When the exchange reaction NbBr5(g) + Si2H6(g) → NbHBr4(g) + SiH3SiH2Br(g) is calculated with transition-state theory with Eckart tunneling on ωB97M-V//ωB97X-D3(BJ) (remark: not checked against measurements), the base-10 logarithm of the high-pressure-limit probability of reaction per collision at 100 °C is -13.6, the base-10 logarithm of the high-pressure-limit probability of reaction per collision at 200 °C is -11.9, the base-10 logarithm of the high-pressure-limit probability of reaction per collision at 300 °C is -10.7 and the base-10 logarithm of the high-pressure-limit probability of reaction per collision at 400 °C is -9.9. We ran transition-state theory on optB88-vdW//r2SCAN+rVV10 on the reaction [CH3O3S]* + MoCl5 → Cl* + [CH3O3S]MoCl4* at a full inhibitor layer of methanesulfonic acid (bound by MeSO3H → CH3SO3* + ½ H2; 6.1 per nm²) on W (110), bare (1.48 nm² cell, gas at 10 Pa) (remark: not checked against measurements; each molecule is taken to wait as the bound ion; from a constrained structure, not a true saddle; with estimated vibrations) and found that its log10 of the fraction of impinging molecules that react at 400 °C is -27.0. We ran transition-state theory with Eckart tunneling on ωB97M-V//ωB97X-D3(BJ) on gas-phase silyl group transfer between SiH3N(CH3)2 and SiH4 producing CH3N(CH3)SiH2SiH3 and H2 (remark: not checked against measurements) and found that its base-10 logarithm of the high-pressure-limit probability of reaction per collision at 100 °C is -37.0, its base-10 logarithm of the high-pressure-limit probability of reaction per collision at 200 °C is -30.2, its base-10 logarithm of the high-pressure-limit probability of reaction per collision at 300 °C is -25.7 and its base-10 logarithm of the high-pressure-limit probability of reaction per collision at 400 °C is -22.6. We ran transition-state theory with Eckart tunneling on ωB97M-V//ωB97X-D3(BJ) on the gas-phase abstraction Cu(iPr-amd) + CH3 → Cu(CH3CH(CH3)NC(CH3)NC(CH3)CH3) + CH4 (iPr-amd: N,N'-diisopropylacetamidinate) (remark: not checked against measurements; overstated, as the saddle lies below the reactants) and found that its base-10 logarithm of the high-pressure-limit probability of reaction per collision at 100 °C is -1.0, its base-10 logarithm of the high-pressure-limit probability of reaction per collision at 200 °C is -1.7, its base-10 logarithm of the high-pressure-limit probability of reaction per collision at 300 °C is -2.2 and its base-10 logarithm of the high-pressure-limit probability of reaction per collision at 400 °C is -2.4. When the reaction O-H* + Zr(NMe2)4 → O-Zr(NMe2)3* + HNMe2 (Zr(NMe2)4 = tetrakis(dimethylamido)zirconium) on TiN(111), with a full layer of O in the places of the next N, and H on one O in three (0.93 nm² cell, gas at 10 Pa) is calculated with transition-state theory on rev-vdW-DF2//r2SCAN+rVV10 (remark: this method missed its lab check on sticking probabilities; a lower, reacted state exists; from a constrained structure, not a true saddle; with estimated vibrations), the log10 of the fraction of impinging molecules that react at 250 °C is 0.0. When the reaction [C5H7O2]* + Mo(C6H6)2 → [C5H7O2]Mo(C6H6)* + C6H6 at a full inhibitor layer of acetylacetone (enol) (bound by Hacac + NH2* → C5H7O2* + NH3; 3.4 per nm²), less one molecule per cell, on NH2/NH-terminated amorphous Si3N4 (4.3 NH2/nm², 4.3 NH/nm²) (1.16 nm² cell, gas at 10 Pa) is calculated with transition-state theory on rev-vdW-DF2//r2SCAN+rVV10 (remark: not checked against measurements; a structure isn't fully relaxed; from a constrained structure, not a true saddle; its edge-sharing tetrahedra may be unusually reactive; one patch of a glass that a learned potential made; the slab has a lower form; with estimated vibrations), the log10 of the fraction of impinging molecules that react at 250 °C is -11.3. When the reaction MoO2Br* + H2 → MoHO2* + HBr on amorphous SiO2 at 4.1 OH per nm² with surface O-MoO2Br* formed via O-H* + MoO2Br2 → O-MoO2Br* + HBr (1.45 nm² cell, gas at 10 Pa) is calculated with transition-state theory on ωB97M-V//r2SCAN+rVV10 (remark: not checked against measurements; no saddle was found; one patch of a glass that a learned potential made; the reference surface relaxed to a lower form; the slab has a lower form), the log10 of the fraction of impinging molecules that react at 250 °C is -13.0. We ran transition-state theory with Eckart tunneling on ωB97M-V//ωB97X-D3(BJ) on the gas-phase reaction Ru(EtCp)(dmpd) + Si(NH2)4 → Ru(NHSi(NH2)3)(dmpd) + EtCpH (second reactant: a molecular model of an amino group; surface modeled: silicon nitride; EtCpH: 1-ethylcyclopentadiene, dmpd: 2,4-dimethylpentadienyl) (remark: not checked against measurements; another of the model's groups binds in the highest saddle, which may lie too low) and found that its base-10 logarithm of the high-pressure-limit probability of reaction per collision at 100 °C is -29.5, its base-10 logarithm of the high-pressure-limit probability of reaction per collision at 200 °C is -24.8, its base-10 logarithm of the high-pressure-limit probability of reaction per collision at 300 °C is -21.7 and its base-10 logarithm of the high-pressure-limit probability of reaction per collision at 400 °C is -19.5. We ran transition-state theory on rev-vdW-DF2//r2SCAN+rVV10 on the reaction O-H* + HfCp(OMe)3 → O-Hf(C5H5)(OMe)2* + MeOH (HfCp(OMe)3 = (cyclopentadienyl)trimethoxohafnium) on amorphous MoO3 with 4.1 OH per nm² (a model of molybdenum's native oxide) (1.46 nm² cell, gas at 10 Pa) (remark: this method missed its lab check on sticking probabilities; an upper limit; from a constrained structure, not a true saddle; one patch of a glass that a learned potential made; with estimated vibrations) and found that its log10 of the fraction of impinging molecules that react at 250 °C is -0.8. When the gas-phase reaction Si(CH3)2(N(CH3)2)2 + SiH3OH → Si(CH3)2(OSiH3)(N(CH3)2) + HN(CH3)2 (second reactant: a molecular model of a lone silanol, in its smallest model; surface modeled: silica) is calculated with transition-state theory with Eckart tunneling on ωB97M-V//ωB97X-D3(BJ) (remark: not checked against measurements; part of the path wasn't followed, so the barrier may be higher), the base-10 logarithm of the high-pressure-limit probability of reaction per collision at 100 °C is -12.7, the base-10 logarithm of the high-pressure-limit probability of reaction per collision at 200 °C is -11.4, the base-10 logarithm of the high-pressure-limit probability of reaction per collision at 300 °C is -10.6 and the base-10 logarithm of the high-pressure-limit probability of reaction per collision at 400 °C is -10.0. We ran transition-state theory on optB88-vdW//r2SCAN+rVV10 on the reaction OctSH → C8H17S* + H* (by S-H scission; OctSH = 1-octanethiol) on bare Mo(110) (1.54 nm² cell, gas at 10 Pa) (remark: r2SCAN+rVV10 missed its lab check on sticking probabilities; an upper limit; no saddle was found) and found that its log10 of the fraction of impinging molecules that react at 250 °C is 0.0. We ran transition-state theory with Eckart tunneling on ωB97M-V//ωB97X-D3(BJ) on gas-phase silyl group transfer between TiI4 and Si2Cl6 producing Ti(SiCl3)I3 and SiCl3I (remark: not checked against measurements) and found that its base-10 logarithm of the high-pressure-limit probability of reaction per collision at 100 °C is -37.6, its base-10 logarithm of the high-pressure-limit probability of reaction per collision at 200 °C is -30.9, its base-10 logarithm of the high-pressure-limit probability of reaction per collision at 300 °C is -26.6 and its base-10 logarithm of the high-pressure-limit probability of reaction per collision at 400 °C is -23.5. When the reaction OH* + Hhfac → hfac* + H2O (Hhfac = hexafluoroacetylacetone (enol)) on amorphous HfO2 with 6.7 OH per nm² (1.19 nm² cell, gas at 10 Pa) is calculated with transition-state theory on HSE06-D3(BJ)//r2SCAN+rVV10 (remark: r2SCAN+rVV10 missed its lab check on sticking probabilities; one patch of a glass that a learned potential made; with estimated vibrations), the log10 of the fraction of impinging molecules that react at 250 °C is -0.2. We ran transition-state theory with Eckart tunneling on ωB97M-V//ωB97X-D3(BJ) on the gas-phase protolysis Zn(C2H5)2 + HCl → Zn(C2H5)Cl + C2H6 (remark: this method missed its lab check on rates) and found that its base-10 logarithm of the high-pressure-limit probability of reaction per collision at 100 °C is -7.3, its base-10 logarithm of the high-pressure-limit probability of reaction per collision at 200 °C is -6.6, its base-10 logarithm of the high-pressure-limit probability of reaction per collision at 300 °C is -6.2 and its base-10 logarithm of the high-pressure-limit probability of reaction per collision at 400 °C is -5.8. When the exchange reaction ZrCl4(g) + SiH2Cl2(g) → ZrHCl3(g) + SiHCl3(g) is calculated with transition-state theory with Eckart tunneling on ωB97M-V//ωB97X-D3(BJ) (remark: not checked against measurements; a lower saddle may exist), the base-10 logarithm of the high-pressure-limit probability of reaction per collision at 100 °C is -19.3, the base-10 logarithm of the high-pressure-limit probability of reaction per collision at 200 °C is -16.3, the base-10 logarithm of the high-pressure-limit probability of reaction per collision at 300 °C is -14.4 and the base-10 logarithm of the high-pressure-limit probability of reaction per collision at 400 °C is -13.0. When the reaction AlMe2(OiPr) → AlMe(OiPr)* + Me* (AlMe2(OiPr) = isopropoxodimethylaluminium) on Ru (0001), bare (1.01 nm² cell, gas at 10 Pa) is calculated with transition-state theory on optB88-vdW//r2SCAN+rVV10 (remark: r2SCAN+rVV10 missed its lab check on sticking probabilities; an upper limit; no saddle was found), the log10 of the fraction of impinging molecules that react at 250 °C is 0.0.